DFT results

A neutral Te vacancy in NaSbTe2 (R-3m) was studied in r2SCAN+rVV10, where its net magnetic moment of the vacancy supercell relative to the pristine supercell equals 0.00 μB. A neutral oxygen-site vacancy in knebelite (MnFeSiO4) was studied in r2SCAN+U, where its net magnetic moment of the vacancy supercell relative to the pristine supercell equals 0.00 μB. Within DFT-r2SCAN, a neutral barium-site vacancy in Ba-Ag-In compound Ba2Ag3In2 (Cmcm) is found to have a net magnetic moment of the vacancy supercell relative to the pristine supercell of 0.00 μB. Within DFT-r2SCAN, a neutral Zn vacancy in AgZn3InS5 (C2221) is found to have a net magnetic moment of the vacancy supercell relative to the pristine supercell of 0.00 μB. A neutral Cu vacancy in Cu2CdGeSe4 (Pmn21) was studied in DFT-r2SCAN, where its net magnetic moment of the vacancy supercell relative to the pristine supercell equals 0.00 μB. Within DFT-r2SCAN, a neutral aluminum-site vacancy in calcium iron aluminum oxide (Ca2FeAlO5) (Ima2) is found to have a net magnetic moment of the vacancy supercell relative to the pristine supercell of 1 μB. Within DFT-r2SCAN, a neutral calcium-site vacancy in CaZr(BO3)2 (R-3) is found to have a net magnetic moment of the vacancy supercell relative to the pristine supercell of 2 μB. Within DFT-r2SCAN, a neutral O vacancy in Ba2CaO3 (P-3m1) is found to have a net magnetic moment of the vacancy supercell relative to the pristine supercell of 1.07 μB. A neutral sulfur-site vacancy in lithium bismuth sulfide (LiBiS2) (R-3m) was studied in r2SCAN+rVV10, where its net magnetic moment of the vacancy supercell relative to the pristine supercell equals 0.00 μB. A neutral oxygen-site vacancy in copper ruthenium oxide (CuRuO4) (I41md) was studied in DFT-r2SCAN, where its net magnetic moment of the vacancy supercell relative to the pristine supercell equals 0.77 μB. A neutral zinc-site vacancy in strontium zinc oxide (SrZnO2) (Pnma) was studied in r2SCAN+rVV10, where its net magnetic moment of the vacancy supercell relative to the pristine supercell equals 1.77 μB. A neutral nitrogen-site vacancy in titanium nitride (Ti6N5) (C2/m) was studied in DFT-r2SCAN, where its net magnetic moment of the vacancy supercell relative to the pristine supercell equals 0.00 μB. Within DFT-r2SCAN, a neutral lithium-site vacancy in rock-salt LiCl is found to have a net magnetic moment of the vacancy supercell relative to the pristine supercell of 0.00 μB. A neutral gallium-site vacancy in Pd-Cu-Ga compound Pd3Cu3Ga2 (P-4m2) was studied in DFT-r2SCAN, where its net magnetic moment of the vacancy supercell relative to the pristine supercell equals 0.00 μB. A neutral tin-site vacancy in Sm-Pt-Sn compound SmPtSn (Pnma) was studied in DFT-r2SCAN (remark: 4f moments left out), where its net magnetic moment of the vacancy supercell relative to the pristine supercell equals 0.00 μB. A neutral silver-site vacancy in yttrium silver sulfide (Y3AgS) (Pnma) was studied in DFT-r2SCAN, where its net magnetic moment of the vacancy supercell relative to the pristine supercell equals 0.97 μB. A neutral Cd vacancy in Cd4TeS3 (I-42m) was studied in r2SCAN+rVV10, where its net magnetic moment of the vacancy supercell relative to the pristine supercell equals 0.00 μB. Within DFT-r2SCAN, a neutral O vacancy in SrCa3O4 (Pm-3m) is found to have a net magnetic moment of the vacancy supercell relative to the pristine supercell of 0.00 μB. A neutral Ni vacancy in NiTaO4 (I41md) was studied in r2SCAN+U, where its net magnetic moment of the vacancy supercell relative to the pristine supercell equals -2 μB. Within DFT-r2SCAN, a neutral scandium-site vacancy in Ca-Sc-In compound CaScIn6 (P4/mmm) is found to have a net magnetic moment of the vacancy supercell relative to the pristine supercell of 0.00 μB. A neutral aluminum-site vacancy in CdAlSbTe (R3m) was studied in DFT-r2SCAN, where its net magnetic moment of the vacancy supercell relative to the pristine supercell equals 2.78 μB. Within DFT-r2SCAN, a neutral Al vacancy in Al2TeSe2 (I41md) is found to have a net magnetic moment of the vacancy supercell relative to the pristine supercell of 1 μB. Within DFT-r2SCAN, a neutral Y vacancy in cubic Laves phase YCo2 (Fd-3m) is found to have a net magnetic moment of the vacancy supercell relative to the pristine supercell of 3.09 μB. Within DFT-r2SCAN, a neutral nickel-site vacancy in γ-Ni31Si12 is found to have a net magnetic moment of the vacancy supercell relative to the pristine supercell of 0.00 μB.